1. Pt3PdGeSi3 [Pm]: PET-OMat-S (machine-learned potential) softest optical mode frequency at q = 0 (negative if unstable) 30.51 cm⁻¹
2. yttrium scandium aluminum nitride (YScAlN<sub>3</sub>) [Imm2, No. 44]: PET-OMat-S (machine-learned potential) softest optical mode frequency at q = 0 (negative if unstable) -227.8 cm⁻¹
3. calcium zinc phosphide (CaZn<sub>2</sub>P<sub>2</sub>) [P-3m1, No. 164], +0.75% biaxial strain parallel to (11-20): DFT-PBEsol softest optical mode frequency at q = 0 (negative if unstable) 90.09 cm⁻¹
4. lead tin oxide (PbSnO<sub>2</sub>) [P4mm, No. 99]: PBE+D3(BJ) softest optical mode frequency at q = 0 (negative if unstable) 97.23 cm⁻¹
5. Ba3PbHf2O9 [P4/mmm]: DFT (r2SCAN) softest optical mode frequency at q = 0 (negative if unstable) 66.51 cm⁻¹
6. WSeTe [P-3m1, No. 164], (0001) biaxial strain, ε<sub>∥</sub> = +2%, ε<sub>⊥</sub> = 0: r²SCAN+D3(BJ) softest optical mode frequency at q = 0 (negative if unstable) 20.33 cm⁻¹
7. GeSi7 [P-43m]: DFT (LDA) softest optical mode frequency at q = 0 (negative if unstable) 109.0 cm⁻¹
8. Hf-Ta compound HfTa<sub>2</sub> [Fd-3m, No. 227]: MACE-MPA-0 (machine-learned potential) softest optical mode frequency at q = 0 (negative if unstable) 61.76 cm⁻¹
9. Ti-Mo-Al compound TiMoAl<sub>4</sub> [Amm2, No. 38]: EAM (force field) (remark: doubtful: it relaxed to a cell whose proportions differ from the given one's by over 8%) softest optical mode frequency at q = 0 (negative if unstable) 108.3 cm⁻¹
10. Mn2FeTe3 [R32]: PET-OMat-S (machine-learned potential) softest optical mode frequency at q = 0 (negative if unstable) 63.36 cm⁻¹
11. SbY3O6 [R3]: SevenNet-l3i5+D3(BJ) (machine-learned potential) softest optical mode frequency at q = 0 (negative if unstable) 95.84 cm⁻¹
12. ordered Ga<sub>0.5</sub>Al<sub>0.5</sub>N [P3m1, No. 156], -0.8% biaxial strain parallel to (0001): PET-OMAD-S (machine-learned potential) softest optical mode frequency at q = 0 (negative if unstable) 171.1 cm⁻¹
13. Ni3In2PBr [R3m]: DFT-PBEsol softest optical mode frequency at q = 0 (negative if unstable) 85.46 cm⁻¹
14. ordered In<sub>0.5</sub>Ga<sub>0.5</sub>AlO<sub>3</sub> [R3, No. 146]: DFT-PBEsol softest optical mode frequency at q = 0 (negative if unstable) 156.8 cm⁻¹
15. ordered ScIn<sub>0.5</sub>Ga<sub>0.5</sub>Se<sub>3</sub> [R3, No. 146]: SevenNet-l3i5 (machine-learned potential) softest optical mode frequency at q = 0 (negative if unstable) 29.10 cm⁻¹
16. ordered W<sub>0.5</sub>Mo<sub>0.5</sub>SSe [P3m1, No. 156], +1.2% biaxial strain parallel to (0001): PBE+D3(BJ) softest optical mode frequency at q = 0 (negative if unstable) 29.08 cm⁻¹
17. Ti-Mo-Ru compound Ti<sub>2</sub>MoRu<sub>3</sub> [P4/mmm, No. 123]: PET-OMAD-S (machine-learned potential) softest optical mode frequency at q = 0 (negative if unstable) 109.7 cm⁻¹
18. InBAl<sub>2</sub>As<sub>4</sub> [Pm, No. 6]: DFT (LDA) softest optical mode frequency at q = 0 (negative if unstable) 57.94 cm⁻¹
19. In<sub>2</sub>BAlN<sub>4</sub> [Cm, No. 8]: PET-MAD-S 1.6 (machine-learned potential) softest optical mode frequency at q = 0 (negative if unstable) -405.1 cm⁻¹
20. WSe2, sheet, +0.5% biaxial strain in its plane: GFN1-xTB (tight binding) softest optical mode frequency at q = 0 (negative if unstable) 179.6 cm⁻¹
21. tin(II) telluride, freestanding sheet: DFT-PBEsol softest optical mode frequency at q = 0 (negative if unstable) 32.05 cm⁻¹
22. BaSr2MgGe2O8 [P-3m1]: DFT (r2SCAN) softest optical mode frequency at q = 0 (negative if unstable) -80.63 cm⁻¹
23. Ca3WO6 [R-3]: DFT-PBEsol softest optical mode frequency at q = 0 (negative if unstable) 101.8 cm⁻¹, average electronic part of the relative permittivity 4.034, zero-frequency electronic refractive index (directional average) 2.008, extraordinary minus ordinary refractive index -0.046
24. titanium molybdenum aluminum carbide (Ti<sub>3</sub>Mo<sub>3</sub>Al<sub>2</sub>C<sub>4</sub>) [P3m1, No. 156]: MACE-MPA-0 (machine-learned potential) softest optical mode frequency at q = 0 (negative if unstable) 63.04 cm⁻¹
25. CoNiAl2 [R3m]: PET-OMat-S (machine-learned potential) softest optical mode frequency at q = 0 (negative if unstable) 110.6 cm⁻¹
26. ordered Mg<sub>0.5</sub>Cd<sub>0.5</sub>Se<sub>0.75</sub>Te<sub>0.25</sub> [P3m1, No. 156], +2.4% biaxial strain parallel to (0001): DFT-PBE softest optical mode frequency at q = 0 (negative if unstable) 30.55 cm⁻¹
27. open-framework Si (Si24) [Cmcm], -2.25% biaxial strain in the (001) plane, other dimensions held: SCC-DFTB (tight binding) softest optical mode frequency at q = 0 (negative if unstable) 57.87 cm⁻¹
28. cesium mercury phosphide (Cs<sub>4</sub>HgP<sub>2</sub>) [R-3m, No. 166]: DFT-PBEsol softest optical mode frequency at q = 0 (negative if unstable) 32.16 cm⁻¹
29. FeSe [P4/nmm], on the lattice of FeTe: rVV10 softest optical mode frequency at q = 0 (negative if unstable) 134.1 cm⁻¹
30. D019 Ti3Ga [P63/mmc]: SevenNet-l3i5 (machine-learned potential) softest optical mode frequency at q = 0 (negative if unstable) 108.0 cm⁻¹
31. RbBe<sub>2</sub>BO<sub>3</sub>F<sub>2</sub> [R32, No. 155], at the lattice parameters of KBe<sub>2</sub>BO<sub>3</sub>F<sub>2</sub>: DFT-PBE softest optical mode frequency at q = 0 (negative if unstable) 77.43 cm⁻¹, average electronic part of the relative permittivity 2.248, zero-frequency electronic refractive index (directional average) 1.499, extraordinary minus ordinary refractive index -0.082 [observed: unstrained RbBe2BO3F2 (R32): size of the birefringence 0.0751 (single crystal, at 546 nm)]
32. 4H-SiC [P63mc], -1.6% biaxial strain in the (0001) plane: DFT-PBE softest optical mode frequency at q = 0 (negative if unstable) 190.4 cm⁻¹, average electronic part of the relative permittivity 7.068 [observed: unstrained SiC (4H, P63mc): electronic permittivity 6.78 (along c)]